Calculated properties

* InGaZnO4 (amorphous, low density, 5.24 g/cm³), O atom (bonded to 2 Ga and 1 Zn; 3.22 Å from the defect) at an O vacancy (charge 0; the missing O was bonded to 1 Ga and 2 Zn; nearest metals Zn at 1.4 Å, Zn at 1.6 Å, Ga at 1.6 Å, Zn at 3.5 Å and Ga at 3.6 Å): DFT-r2SCAN (remark: such values missed their lab check; a learned potential made the glass) ¹⁷O quadrupolar coupling constant C_Q 3.61 MHz, asymmetry ηQ of the quadrupole coupling tensor 0.38
* SiO2 in non-crystalline form, reaction Si-O + NH3 → Si-NH2 + H-O of one molecule with one Si-O bond, before the molecule arrives, at one 1.63 Å bond selected for its low-energy transition state, attacked Si coordinated to 4 O, leaving O to 2 Si at 143° to that bond: r²SCAN+rVV10 (remark: a learned potential made the glass) Bader charge on Si at the site of attack 3.27 e, QTAIM charge of the leaving O atom -1.62 e
* diamond cubic Si (Fd-3m), interstitial Cr, charge +1, 5 unpaired electrons, no free-carrier scattering: r²SCAN + T-matrix and Boltzmann transport (remark: this method missed its lab check on dopants that give free carriers; leaves out scattering by the defect's spin or reorientation) lattice thermal conductivity (LTC) with 1 × 10^17 defects/cm^3 at T = 300 K 164 W/(m K), κL at 300 K with 1 × 10¹⁸ defects/cm³ 161 W/(m K), κ_lat(300 K) at a defect concentration of 1×10¹⁹ cm⁻³ 141 W/(m K), lattice heat conductivity for 1 × 10²⁰ defects per cubic centimetre at 300 K 86.8 W/(m K), lattice thermal conductivity at 300 K for a defect concentration of 1 × 10²¹ cm⁻³ 35.7 W/(m K)
* the reaction Ru(C2H5)Cp(CO)2(g) + 2 CH3CH(CH3)OH(g) → Ru(s) + 2 CH3C(CH2)OH(g) + 7/2 C2H4(g) + 2 CO(g): ωB97M-V with measured sublimation enthalpies (remark: this method missed its lab check) ΔH_rxn(298 K) 3.61 eV
* hydroxylated monoclinic HfO2(-111), with 2.3 terminal OH and 2.3 bridging OH per nm², band of the symmetric C-H stretch of CH3 bonded to Si (the higher in wavenumber of 2 such; one mode per cell) at the reacting site after the step O-H* + SiMe2(NMe2)2 → O-SiMe2(NMe2)* + HNMe2, 1.3 nm² cell: rev-vdW-DF2 (remark: such values missed their lab check in r2SCAN+rVV10; the product may have lower forms) harm. freq. 2935 cm^-1
* free-standing (001) slab of polar orthorhombic (Pca21) ZrO2 with 12 cation layers, polarization along c, 1 OH⁻ adsorbed on the positive surface and 1 H⁺ on the negative surface per 27 Å² cell: r²SCAN+rVV10 (remark: not checked against measurements) interlayer separation Δz between cation planes 1 and 2 (plane 1 at the positive polar surface) 2.442 Å, interlayer separation Δz between cation planes 2 and 3 (plane 1 at the positive polar surface) 2.527 Å, interlayer separation Δz between cation planes 3 and 4 (plane 1 at the positive polar surface) 2.531 Å, interlayer separation Δz between cation planes 4 and 5 (plane 1 at the positive polar surface) 2.539 Å, interlayer separation Δz between cation planes 5 and 6 (plane 1 at the positive polar surface) 2.540 Å, interlayer separation Δz between cation planes 6 and 7 (plane 1 at the positive polar surface) 2.540 Å
* (0001)-oriented α-Al2O3 with a hydroxylated surface (15.3 bridging OH sites/nm²), band of the C-H stretch of CH3 bonded to O (one mode per cell) at the reacting site after the step O-H* + Hf(MeCp)2Me(OMe) → O-Hf(MeCp)2(OMe)* + CH4, lateral cell size 1.4 nm²: r²SCAN+rVV10 (remark: such values missed their lab check in r2SCAN+rVV10; the product may have lower forms) harm. freq. 3002 cm^-1, anharmonic frequency (Morse estimate) 2864 cm^-1, ω_harm (D in place of H) 2215 cm^-1
* O vacancy filled by one H in amorphous In-Ga-Zn oxide, In:Ga:Zn atomic ratio 2:1:1, mean over 3 sites in a 1 In + 2 Ga environment: DFT-HSE06 (remark: a learned potential made the glass; not checked against measurements) minimum one-step migration barrier of H from a metal cation to a lattice oxygen, giving OH, in the +1 charge state 1.02 eV, lowest Em for one H jump from metal to metal, charge +1 1.30 eV